K2TaTe3O12 (R-3m) by r2SCAN => Ta 5d PDOS at E$_F$ (states/eV/Ta atom) 0.27, Te 5s PDOS at E$_F$ (states/eV/Te atom) 0.28, Te 5p PDOS at E$_F$ (states/eV/Te atom) 0.031, O 2p PDOS at E$_F$ (states/eV/O atom) 0.096